Computed values

Ni3PtAl4 (Pmmm) was studied in PET-OMat-S (machine-learned potential), where its cell volume per atom equals 12.8 Å3/atom. Within HSE06 hybrid DFT, Hf2GaP (Cmcm) is found to have a calculated band gap of 0.00 eV.